DFT results

Within DD-PBE0 on HSE06 geometries, Nb on Hf's site in monoclinic HfO2 [P21/c] (charge -1, spin 1, about C1 symmetry, nucleus: Hf with 7 O at 2.05 to 2.26 Å, 3.39 Å from the atom with the most spin) (remark: hardly checked against measurements for such a metal; the isotropic part lacks core polarization) is found to have an A_iso(¹⁷⁷Hf) of 3.62 MHz and a ¹⁷⁷Hf anisotropic hyperfine parameter b (A∥ = a + 2b) of -0.09 MHz.